Task: estimate the r2SCAN+rVV10 result for RbSnSb in P6_3mc.
Answer: density 4.73 g/cm³, E_hull (compound itself excluded from the hull) -39 meV atom⁻¹ and cohesion energy 2.79 eV/atom

Q: What does r2SCAN+U give for V3O7 in P21/m (remark: the magnetic order is undecided)?
A: The net spin moment is 0.10 μ_B/atom.